DFT results

1. rutile SnO2 [P42/mnm], Al on Sn's site, charge -1: DFT-r2SCAN (remark: such values missed their lab check, which had only other elements) mean initial-state Sn 3d binding energy shift of 2 atoms at 3.1 Å from the defect centre, relative to the pristine crystal -0.39 eV, mean initial-state Sn 3d binding energy shift of 3 atoms at 3.7 Å from the defect centre, relative to the pristine crystal -0.33 eV